Computed values

Al2 Br2 S1 Se1 in P$\bar{1}$
functional: rVV10
volume: 27 Å3/atom